Calculated properties

According to r²SCAN ΔSCF on r²SCAN+rVV10 geometries, an S atom (in a molecule with no bond to the surface; bonded to 3 O and C) of intact adsorbed MeSO3H on α-cristobalite SiO2(101) with 2.4 OSiMe3 and 2.4 OH per nm² (coverage 0.61 per nm²) (remark: not checked against measurements; one of several forms of this termination) has a S 2p3/2 core-level shift relative to S bonded to 3 O and C in gas-phase MeSO3H of -1.15 eV, an initial-state part of the S 2p3/2 shift (relative to S bonded to 3 O and C in gaseous MeSO3H) of -0.15 eV and a final-state (screening) part of the S 2p3/2 shift (relative to S bonded to 3 O and C in gaseous MeSO3H) of -1.00 eV.
According to r²SCAN on HSE06 geometries, the As-vacancy pair (As_Ga–V_Ga) in zinc-blende gallium arsenide (F-43m, No. 216) (charge 0, spin 1/2, about C1 symmetry, nucleus: As with 4 As at 2.48 Å, part of the defect, 4.67 Å from the atom with the most spin) (remark: probably depends on the cell's size) has a quadrupole coupling constant e²qQ/h of ⁷⁵As of -47.1 MHz and a net spin within the atom's Voronoi cell of 0.000 electrons.
According to ωB97M-V/SMD//B3LYP-D4, the Ge-Ge bond oxidation of GeH₂(OH)-GeH₃ (germanium cluster model) by H₂O₂ with F⁻ in aqueous solution (extra explicit H2O: 3, etchant: 1 M and preassociated, oxidation: single-step) (remark: this method missed its lab check) has an electronic complexation energy (reactant complex minus separated reactants) of -42.3 kJ/mol, an electronic energy of the transition state relative to the separated reactants (2 Ge-O bonds form, Ge-Ge breaks, O-O breaks and H transfer) of 89.1 kJ/mol and an electronic energy of the post-reaction complex with respect to the separated reactants of -414.5 kJ/mol.
According to transition-state theory on ωB97M-V//r²SCAN+rVV10, the etch step *Y + *OH + HCl(g) + H2O(g) → *Y-Cl + H2O(g) + H2O(g) (HCl turning OH into H2O, with H2O as the proton's relay) on hydroxylated bixbyite Y2O3(111), with 3.1 bridging OH per nm² (1.94 nm² cell) (remark: not checked against measurements; a barrierless path may exist; a lower path may exist; the barrier may be largely the molecule's release from another site) has a log10 of the rate coefficient in s⁻¹ for crossing the activation barrier from the adsorbed state, 25 °C of 9.4, a log10 of the rate coefficient in s⁻¹ for crossing the activation barrier from the adsorbed state, 250 °C of 10.4 and a log10 of the rate coefficient in s⁻¹ for crossing the activation barrier from the adsorbed state, 600 °C of 11.0.
According to harmonic transition-state theory on optB88-vdW//rev-vdW-DF2, the reaction Ru(tmm)* → Ru(CH2C(CH)CH2)* + H* on Al/Ru-terminated RuAl(110) (tmm: trimethylenemethane) (remark: the same calculation in rev-vdW-DF2 missed its lab check on barriers) has a lg(k_fwd/s⁻¹) at 200 °C of 10.6, a lg(k_fwd/s⁻¹) at 300 °C of 11.1, a lg(k_fwd/s⁻¹) at 400 °C of 11.4 and a log10(k_rev/s⁻¹) at 300 °C, per site at unit coverages of 9.0.
According to r2SCAN meta-GGA, a Zn atom (bonded to 4 O; 3.69 Å from the defect) at an O vacancy (charge 0; the missing O was bonded to 2 Ga and 1 Zn; nearest metals Ga at 1.5 Å, Ga at 1.5 Å, Zn at 2.1 Å, Zn at 3.0 Å and Zn at 3.4 Å) in Ga-Zn-O in the amorphous phase (Ga:Zn at. ratio 1:5) (remark: such values missed their lab check; a learned potential made the glass) has a C_Q (e²qQ/h) of ⁶⁷Zn of 26.1 MHz and a quadrupole asymmetry parameter η of 0.76.
According to HSE06 hybrid DFT, the Fe-F pair (Fe_Ga–Fᵢ) in wurtzite gallium nitride (P6₃mc, No. 186) (charge -1, spin 5/2, about Cs symmetry, nucleus: N with 3 Ga at 1.90 to 1.99 Å and 1 Fe at 2.04 Å, 2.04 Å from the atom with the most spin, mean of 2 alike) has a ¹⁴N isotropic hyperfine coupling constant of 5.72 MHz, a ¹⁴N dipolar HFCC A_dip (A∥ = A_iso + 2A_dip) of 1.35 MHz, a quadrupolar coupling constant C_Q for nitrogen-14 of -1.00 MHz, a η of 0.73, a net spin within the atom's Voronoi cell of 0.156 electrons and an integrated s spin density inside the atomic PAW sphere of 0.011 electrons.
At the r²SCAN+rVV10 level, clean monoclinic ZrO₂(-111) substrate after C₂H₂ adsorption (coverage 0.75 × 10¹⁴ cm⁻², molecular state) shows a shortest interfacial C-Zr bond, adsorbate C to substrate Zr of 2.30 angstrom, a shortest interfacial C-O bond, adsorbate C to substrate O of 1.40 angstrom, a largest-magnitude change in C-C bond length on adsorption (signed) of 0.138 angstrom and a largest-magnitude change in C-H bond length on adsorption (signed) of 0.031 angstrom.
According to r²SCAN + T-matrix, a Ge dopant on an In site in zinc-blende indium phosphide (F-43m, No. 216) (defect charge of +1) (remark: not checked against measurements; the defect's scattering is probably a little low; a charged defect's resonance can depend on the cell's size) has a lowest resonant phonon-scattering frequency, sharp or broad, from the scattering phase shifts of 2.9 THz.
According to r²SCAN+rVV10, a C atom (bonded to 3 H and N; one of 4 alike) of intact adsorbed Hf(NEtMe)4 on bare cubic TaN(100), distorted (coverage 0.65 per nm²) (remark: the thin slab distorts; the surface is metastable, as it has a lower form) has a shortest C–H bond length of 1.09 angstrom, a longest C–H bond length of 1.10 angstrom, a C-N bond distance of 1.47 angstrom and a perpendicular height above the outermost heavy atom of the adsorbate-free substrate of 2.3 angstrom.
According to optB86b-vdW, a parallel bilayer of WS2 sliding from AbA BcB to AbA CaC stacking (at +2% biaxial strain, sites lettered from the bottom, anions in capitals) (remark: not checked against measurements; this method probably binds layers somewhat too strongly) has an interlayer adhesion energy of 24.45 meV/Å², an E_barrier for interlayer sliding of 15.76 meV per unit cell and a sliding energy barrier per unit area of 1.742 meV/Å².
According to DD-RSH-CAM, an As dopant on a Pb site in rock-salt lead selenide (remark: this method missed its lab check) has a highest stable charge state of 1 e and a lowest stable charge state of 0.00 e.
At the RPBE on r²SCAN geometries level, Fe on Nb's site in NbSi2 (P6222) (rich limits set by the pure elements or spontaneous vacancies, ignoring other compounds) (remark: not checked against measurements) shows a Fe impurity formation energy in the Nb-rich limit, referenced to bulk Fe of 1.87 eV and a Fe impurity formation energy in the Si-rich limit, referenced to bulk Fe of 0.29 eV.
At the PBEsol on HSE06 geometries level, the Nb-vacancy pair (Nb_Sn–V_Sn) in tetragonal rutile tin dioxide (charge -2, spin 1/2, about C1 symmetry, nucleus: Sn with 6 O at 2.06 to 2.07 Å, 3.56 Å from the atom with the most spin) (remark: the isotropic part lacks core polarization) shows an a_iso(¹¹⁹Sn) of 35.4 MHz and an anisotropic part (A∥ − a)/2 of the ¹¹⁹Sn hyperfine interaction of -0.94 MHz.
At the HSE06 hybrid DFT level, a P vacancy with added O near the interface of Al₂O₃ on In-terminated InP(001) (interface 1 (cation-terminated upper (001) face of InP under Al₂O₃), 2.0 Å into InP) (remark: one site in one model; includes a wider rearrangement of the stack; not checked against measurements) shows a defect passivation energy with a reservoir of O₂ molecules and a mid-gap Fermi level in InP (negative for an exothermic reaction) of -2.61 eV and a passivation reaction energy (negative if exothermic) from H2O, releasing H2 (Fermi level at mid-gap of InP) of 0.01 eV.
At the r2SCAN meta-GGA level, an O atom (bonded to 1 In, 2 Ga and 1 Zn at 1.84 to 2.40 Å) in non-crystalline In–Ga–Zn oxide with [In]:[Ga]:[Zn] = 1:3:6 (pristine, quenched model 8) (remark: such values missed their lab check; a learned potential made the glass; the sign means little, as η is near 1) shows an electric quadrupole coupling constant C_Q of the O-17 nucleus of -4.02 MHz and a quadrupole asymmetry parameter η of 0.98.
At the HSE06 on r²SCAN+rVV10 geometries level, calcium- and hafnium-codoped wurtzite GaN, with 8.33% and 8.33% of cation sites occupied, respectively (ε = +2% (biaxial), (0001) film, Ga₄₀Ca₄Hf₄N₄₈ SQS supercell, collective wurtzite-to-wurtzite inversion via the layered-hexagonal geometry) shows a calculated VBM–CBM gap (at the transition state) of 2.53 eV.
According to a mean-field microkinetic model on r²SCAN+rVV10//rev-vdW-DF2 (worse than guessing on published processes), thermal ALD of Cu on Cu(111) from Cu(hfac)2, then SiH4 (doses: 10 Pa for 2 s then 100 Pa for 10 s, with 5 s purges, hfac: hexafluoroacetylacetonate) (remark: this model missed its lab check; the precursor already loosens a ligand as it lands; the model has no sink for the precursor's carbon, so any that stays limits growth; no growth of Cu, with solid C favoured; that may be false, as this functional puts deposition too far uphill) has a net Cu loading per cycle at T = 100 °C of 0.00 atoms/nm², a net Cu loading per cycle at T = 200 °C of 0.00 atoms/nm², a net Cu loading per cycle at T = 300 °C of 0.00 atoms/nm² and a net Cu loading per cycle at T = 400 °C of 0.00 atoms/nm².
At the r2SCAN meta-GGA level, a (111) slab of BeSe (beryllium selenide) (F-43m, No. 216) (Se atom 0.29 Å below the topmost atom on the Be-terminated face of a relaxed 20.9 Å thick (1×1) slab, opposite face Se-terminated, cleaved between planes 2.24 Å apart) (remark: may depend on the slab's thickness) shows an outward displacement from the ideal bulk position of 0.09 angstrom, an in-plane displacement from the bulk position of 0.00 angstrom, a q_Bader of -1.78 e, a minimum Se-Be distance of 2.129 angstrom and a site-resolved magnetic moment of 0.02 μB.
At the harmonic transition-state theory on rev-vdW-DF2 level, the I-loss step SiClI* → SiCl* + I* on the ScSi(010) slab (Sc/Si-terminated, bulk cell edges c < a < b) (remark: this method missed its lab check on barriers) shows a lg(k_fwd/s⁻¹) at 200 °C of 10.4, a lg(k_fwd/s⁻¹) at 300 °C of 10.8 and a lg(k_fwd/s⁻¹) at 400 °C of 11.1.
According to HSE06 ΔSCF on r²SCAN geometries, an O atom (of a hydroxyl; neighbours Zn at 2.10 Å (which has 4 O), In at 2.25 Å (5 O), In at 2.28 Å (6 O); H at 0.973 Å; 0.97 Å from the defect) at interstitial H (charge -1; as a hydroxyl; nearest metals Zn at 2.3 Å, In at 2.6 Å, In at 2.6 Å, Zn at 2.9 Å and In at 3.0 Å) in non-crystalline In–Ga–Zn oxide with [In]:[Ga]:[Zn] = 4:1:1 (remark: a learned potential made the glass; it may ionize in a larger cell; metals trap two of the electrons, and in HSE06 such forms are almost never as stable as charge +1; without the cell's charged background, about 0.2 eV higher per unit of positive charge) has an O 1s core-level shift (CLS) from the mean O binding energy in the pristine film of 1.54 eV.
At the r²SCAN+rVV10 level, the band of the antisymmetric C-H stretch of CH2 bonded to C and Ir (one mode per cell) at the reacting site after the step ZnEt2 → ZnEt* + Et* on bare Ir(111) (1.0 nm² cell) (remark: not checked against measurements; noisy force constants; the product may have lower forms) shows an I_IR per cell (E ⊥ surface) of 0.0 km/mol.
According to r²SCAN+rVV10, a 5-atom Pd cluster on TiN(111), with a full layer of O in the places of the next N (unreacted with the surface) (remark: this method missed its lab check; an idealized termination) has a relative energy of the upright or heaped isomer with respect to the flat-lying isomer of -1.22 eV.
According to HSE06 + one-dimensional multiphonon theory, the Pt-S pair (Pt_Si–S_Si) in diamond cubic silicon (M_tot = 0 μ_B at q = +2, M_tot = 1 μ_B at q = +1) (remark: such values missed their lab check badly, and real capture can be far faster) has a hole-capture cross section of the +1 charge state at 300 K, direct multiphonon process of 6e-17 cm², a hole-capture cross section of the +1 charge state at 150 K, direct multiphonon process of 1e-17 cm², a hole-capture cross section of the +1 charge state at 450 K, direct multiphonon process of 1.3e-16 cm², a hole capture coefficient C_p at 300 K by direct multiphonon capture, initial charge state +1 of 9.3e-10 cm³/s and an E_a of the hole-capture cross-section σ_p(T) around 300 K (initial charge state q = +1) of 0.06 eV.
According to ωB97X-D3(BJ), the reactant complex of the gas-phase ligand exchange Ru(CH3)2Cl2 + Al(CH3)3 → Ru(CH3)3Cl + Al(CH3)2Cl (triplet) has a S_rel (298 K, 1 bar, separated reactants as zero) of -193.0 J/(mol K), a length of the additional Ru-Al bond between the two reactants of 2.64 angstrom, a Ru–Al Mayer BO (additional inter-reactant bond) of 0.20, a length of the additional Ru-C bond between the two reactants of 2.70 angstrom, a Ru–C Mayer BO (additional inter-reactant bond) of 0.18 and a sum of Hirshfeld charges on the atoms of the first reactant of 0.09 e.
According to rev-vdW-DF2, the surface reaction H₂O(ads) + F(ads) → HF(ads) + OH(ads) on Mo(321) bearing 10.8 preadsorbed F per nm² (supercell area of 1.11 nm²) (remark: this method missed its lab check on clean surfaces' barriers) has a reaction barrier referenced to the separately adsorbed reactants of 0.26 eV and a transition-state energy relative to the separately adsorbed products of 0.37 eV.
According to r2SCAN meta-GGA, a P dopant on a S site in zinc-blende ZnS (F-43m, No. 216) (charge 0, D2d but nearly Td symmetry, local vibrational mode: the only one, 2-fold degenerate, in a phonon gap) (remark: its lab check passed, but had no case like this; a nearby empty level may soften the modes too much; the cell may be too small; may depend on the cell's size and k-points) has a harmonic wavenumber of 245 1/cm.
According to r2SCAN meta-GGA, an O atom (bonded to 2 Ga and 1 Zn; 2.83 Å from the defect) at interstitial H (charge +1; as a hydroxyl; nearest metals Zn at 2.4 Å, Zn at 2.6 Å, Ga at 2.6 Å, In at 2.8 Å and Ga at 2.8 Å) in non-crystalline In–Ga–Zn oxide with [In]:[Ga]:[Zn] = 1:1:2 (remark: such values missed their lab check; a learned potential made the glass) has an electric quadrupole coupling constant C_Q of the O-17 nucleus of 5.53 MHz and a quadrupole asymmetry parameter η of 0.52.
At the rev-vdW-DF2 level, SiHCl3 adsorbed on Si-terminated CoSi2(111) precovered with 2.7 Me-amd per nm² (1.49 nm² cell, Me-amd: N,N'-dimethylacetamidinate) (remark: the layer has a lower arrangement that the search missed) shows a maximum Cl–Si bond distance in the adsorbate of 2.06 angstrom and a silicon–hydrogen bond length in the adsorbate of 1.48 angstrom.
According to B3LYP-D4/C-PCM, the second transition state in the aqueous cleavage of the Si-O bond of Si(OH)3-OGe(OH)3 (a cluster model of SiGe's oxide) by OH⁻ with N(CH3)4⁺ (3 further explicit waters, etchant at 1 mol/L, its parts already together, associative path; at this point: Si-O breaks) has a Si–O_LG distance (LG: leaving group) of 2.243 angstrom and an imaginary frequency magnitude of 157 1/cm.
According to GGA-PBEsol, a 5-atom Sb cluster on Rh(111) (lowest heaped or upright form) has a shortest intracluster Sb–Sb distance of 2.99 angstrom, a shortest distance to a surface Rh atom of 2.54 angstrom, a total Bader charge of the cluster of 1.50 e, a sum of the Hirshfeld spin moments of the cluster atoms of 0.0 μB and an energy to detach the cluster from the support with its shape held frozen (positive if bound) of 11.84 eV.
At the rev-vdW-DF2//r²SCAN+rVV10 level, the etch step *Ga + *AsH2 + HCl(g) → *Ga-Cl + AsH3(g) (HCl turning AsH2 into AsH3, with its Cl going to Ga; once the site has reacted with 2 HCl) on bare In0.5Ga0.5As(110) (1.46 nm² cell) (remark: not checked against measurements; the alloy is an ordered stand-in) shows an E_ads of the reactant (negative if bound) of -0.51 eV, an overall reaction energy (isolated reactants to isolated products) of -0.66 eV and a ΔE_rxn from isolated reactants to adsorbed products (before desorption) of -0.21 eV.